compound & symmetry & theory & average Drude plasma frequency [eV] \\
\hline
Sr₂ZnGeN & P2₁/m & r2SCAN+rVV10, from the Fermi surface & 2.44 \\
RhTe3 & Pnnm & r2SCAN+D4, from the Fermi surface & 2.56 \\
La₃H₈ & Immm & r2SCAN+rVV10, from the Fermi surface & 2.31 \\
Na₃Hg & P6₃/mmc & r2SCAN+rVV10, from the Fermi surface & 4.42 \\
La2Rh3Cd4O2 & I4/mmm & r2SCAN, from the Fermi surface & 2.44 \\
Th₃PtCd₅ & P6̄2m & r2SCAN, from the Fermi surface & 2.01 \\
ThCBr & C2/m & r2SCAN+rVV10, from the Fermi surface & 2.96 \\
Li₂MgGa & F4̄3m & r2SCAN, from the Fermi surface & 6.49 \\
CsAu₃Cd₄ & P4/mmm & r2SCAN+rVV10, from the Fermi surface & 4.58 \\
Lu₂IrGeTe & R3m & r2SCAN, from the Fermi surface & 3.30 \\
WMnP₂ & P6₃/mmc & r2SCAN, from the Fermi surface & 3.00 \\
La₂RuI & P6₃/mmc & r2SCAN+rVV10, from the Fermi surface & 2.95 \\
K₃Ni₂P₂ & C2/m & PBEsol, from the Fermi surface & 1.71 \\
YTe₅ & Cmcm & r2SCAN+rVV10, from the Fermi surface & 5.69 \\
SrSnP & P4/nmm & r2SCAN+rVV10, from the Fermi surface & 4.15 \\
LiNbPd₆ & P4/mmm & r2SCAN, from the Fermi surface & 3.91 \\
InTa₂S₄ & P3m1 & r2SCAN+rVV10, from the Fermi surface & 3.80 \\
TlPbO₃ & R3c & r2SCAN, from the Fermi surface & 2.27 \\
Zr₃Ru & P4/mmm & r2SCAN, from the Fermi surface & 4.77 \\
CaNi₅ & P6/mmm & r2SCAN, from the Fermi surface & 4.28 \\
FeIr₇ & P4/mmm & r2SCAN, from the Fermi surface & 5.88 \\
Nd₃ZrSb₅ & P6₃/mcm & r2SCAN+rVV10, from the Fermi surface & 3.29 \\
Nb2Pd2Zn & I4/mmm & PBE, from the Fermi surface & 4.98 \\
TaMoSe4 & P-6m2 & r2SCAN, from the Fermi surface & 1.99 \\